{"compound": "bare Mo(211)", "system": "recoil ejection of Mo from the surface, kick along the outward normal to the Mo atom, which has 12 Mo-Mo bonds to the surface and lies 1.05 Å below the highest atom, 0.97 nm² cell at 0 K, one trajectory after a recoil of 9.333 eV", "method": "r2SCAN molecular dynamics", "m(Mo) within the atomic spheres at t = 13.67 fs [Bohr magnetons]": 0.00, "m(Mo) within the atomic spheres at t = 25.2 fs [Bohr magnetons]": 0.00, "m(Mo) within the atomic spheres at t = 40.13 fs [Bohr magnetons]": 1.47, "m(Mo) within the atomic spheres at t = 53.23 fs [Bohr magnetons]": 2.14, "m(Mo) within the atomic spheres at t = 70.12 fs [Bohr magnetons]": 3.18, "m(Mo) within the atomic spheres at t = 89.11 fs [Bohr magnetons]": 3.82}